Within DFT (r2SCAN), a neutral oxygen monovacancy (v_O) (site 7 of 8) in VTaAl2O8 (space group Cm) (cell size N_atoms = 36) is found to have a total spin magnetic moment of the cell of 2 Bohr magnetons and a largest atomic spin magnetic moment of 0.927 Bohr magnetons.
A neutral nitrogen monovacancy (V_N) (site 4 of 4) in Sn3N4 (tin nitride) (space group P31c) (cell size N_atoms = 28) was studied in LAK (remark: doubtful), where its total spin magnetic moment of the cell equals 0.185 Bohr magnetons and its largest atomic spin magnetic moment equals 0.028 Bohr magnetons.
A neutral phosphorus monovacancy (V_P) (site 3 of 5) in Ga4InP5 (space group Cm) (cell size N_atoms = 30) was studied in DFT-PBE (remark: doubtful), where its total spin magnetic moment of the cell equals 0.103 Bohr magnetons and its largest atomic spin magnetic moment equals 0.012 Bohr magnetons.
A neutral Al vacancy (next to 4 P) in In2Al2P3As (space group P1) (under +0.5% of biaxial strain in the (001) plane (on the ordered crystal's own axes), 32-atom cell) was studied in PBEsol+D3(BJ) (remark: doubtful), where its total spin magnetic moment of the cell equals 0.002 Bohr magnetons and its largest atomic spin magnetic moment equals 0.001 Bohr magnetons.
Within HSEsol, Bi substituting for Se (site 1 of 2) in ε-InSe (space group P-6m2) (6.25% Bi) (remark: doubtful) is found to have a total spin magnetic moment of the cell of 0.500 Bohr magnetons and a largest atomic spin magnetic moment of 0.222 Bohr magnetons.
Within DFT (r2SCAN), a neutral selenium monovacancy (V_Se) in Mo2S2SeTe (space group P3m1) (cell size N_atoms = 24) (remark: doubtful) is found to have a total spin magnetic moment of the cell of 0.125 Bohr magnetons and a largest atomic spin magnetic moment of 0.049 Bohr magnetons.
I substituting for Se (site 2 of 2) in Al4TeSe2S (space group P3m1) (1 in 8) was studied in PBE+D3(BJ) (remark: doubtful: the moment doesn't fit the electron count, so bands are partly filled on this k-mesh), where its total spin magnetic moment of the cell equals 0.781 Bohr magnetons and its largest atomic spin magnetic moment equals 0.041 Bohr magnetons.
Au substituting for Ag in SmAgCu4 (space group F-43m) (1 in 4) was studied in DFT-PBEsol (remark: not the ground state), where its total spin magnetic moment of the cell equals 23.39 Bohr magnetons and its largest atomic spin magnetic moment equals 5.455 Bohr magnetons.
A neutral chlorine monovacancy (V_Cl) (site 2 of 2) in AlCl3 (aluminum chloride) (space group C2/m) (32-atom simulation cell, +2.4% equibiaxial strain parallel to (001)) was studied in r2SCAN+rVV10, where its total spin magnetic moment of the cell equals 1 Bohr magnetons and its largest atomic spin magnetic moment equals 0.093 Bohr magnetons.
Within DFT-PBE, In substituting for Si (site 5 of 7) in SnSi7C8 (space group P3m1) (14.3% In) (remark: doubtful) is found to have a total spin magnetic moment of the cell of 0.131 Bohr magnetons and a largest atomic spin magnetic moment of 0.068 Bohr magnetons.
A neutral germanium monovacancy (V_Ge) in GeSi2N4 (space group Imma) (cell size N_atoms = 28) was studied in DFT-PBEsol (remark: doubtful: the moment doesn't fit the electron count, so bands are partly filled on this k-mesh), where its total spin magnetic moment of the cell equals 0.802 Bohr magnetons and its largest atomic spin magnetic moment equals 0.085 Bohr magnetons.
Within PBEsol+U, an iron substitutional on manganese (Fe_Mn) in MnS (manganese sulfide) (space group R-3m) (substituted fraction x = 1/14) is found to have a total spin magnetic moment of the cell of 1 Bohr magnetons and a largest atomic spin magnetic moment of 4.480 Bohr magnetons.
Within DFT (r2SCAN), a bismuth substitutional on nickel (Bi_Ni) in TiNi4SiO8 (space group F-43m) (substituted fraction x = 1/8) is found to have a total spin magnetic moment of the cell of 13 Bohr magnetons and a largest atomic spin magnetic moment of 1.637 Bohr magnetons.
A neutral aluminum interstitial (Al_i) in Al2Se3 (aluminum selenide) (space group R3) (cell size N_atoms = 40) was studied in PBE+D4 (remark: doubtful), where its total spin magnetic moment of the cell equals 0.500 Bohr magnetons and its largest atomic spin magnetic moment equals 0.149 Bohr magnetons.
Within DFT-PBE, a neutral H interstitial in zinc-blende ZnS (space group F-43m) (32-atom cell) is found to have a total spin magnetic moment of the cell of 0.926 Bohr magnetons and a largest atomic spin magnetic moment of 0.191 Bohr magnetons.
A neutral lithium monovacancy (V_Li) in Nb2LiNaO6 (space group R3) (cell size N_atoms = 40) was studied in DFT (r2SCAN), where its total spin magnetic moment of the cell equals 1 Bohr magnetons and its largest atomic spin magnetic moment equals 0.091 Bohr magnetons.
A neutral nitrogen monovacancy (V_N) (site 2 of 8) in Zn4Si3GeN8 (space group P1) (cell size N_atoms = 32) was studied in DFT-PBEsol, where its total spin magnetic moment of the cell equals 0.999 Bohr magnetons and its largest atomic spin magnetic moment equals 0.151 Bohr magnetons.
P substituting for O (next to 1 Cd, 2 Mg and 1 Zn) in MgCdZn2O4 (space group Pm) (1 in 16) was studied in AM05, where its total spin magnetic moment of the cell equals 1 Bohr magnetons and its largest atomic spin magnetic moment equals 0.391 Bohr magnetons.
Within DFT-PBE, a neutral germanium monovacancy (V_Ge) in β-germanium nitride (cell size N_atoms = 28) is found to have a total spin magnetic moment of the cell of 4 Bohr magnetons.
A neutral interstitial lithium atom (Li_i) in InSc3N4 (space group Pmmm) (cell size N_atoms = 32) was studied in DFT (r2SCAN) (remark: doubtful), where its total spin magnetic moment of the cell equals 0.182 Bohr magnetons and its largest atomic spin magnetic moment equals 0.016 Bohr magnetons.
Within DFT-PBEsol, a neutral magnesium monovacancy (V_Mg) in ZnMgO2 (space group P-4m2) (cell size N_atoms = 32) is found to have a total spin magnetic moment of the cell of 2 Bohr magnetons and a largest atomic spin magnetic moment of 0.268 Bohr magnetons.
A neutral selenium-on-antimony antisite (Se_Sb) in a sheet of Sb2Se3 (antimony selenide) (cell size N_atoms = 35) was studied in DFT-PBEsol (remark: doubtful), where its total spin magnetic moment of the cell equals 0.500 Bohr magnetons and its largest atomic spin magnetic moment equals 0.093 Bohr magnetons.
Within DFT-PBEsol, a neutral silicon monovacancy (V_Si) (site 8 of 9) in SnSi9 (space group Cm) (cell size N_atoms = 30) (remark: doubtful: the moment doesn't fit the electron count, so bands are partly filled on this k-mesh) is found to have a total spin magnetic moment of the cell of 0.645 Bohr magnetons and a largest atomic spin magnetic moment of 0.087 Bohr magnetons.
A neutral nitrogen monovacancy (V_N) (next to 2 Si) in Sn3Si3N8 (space group P-6) (cell size N_atoms = 28) was studied in DFT (r2SCAN) (remark: doubtful), where its total spin magnetic moment of the cell equals 0.333 Bohr magnetons and its largest atomic spin magnetic moment equals 0.046 Bohr magnetons.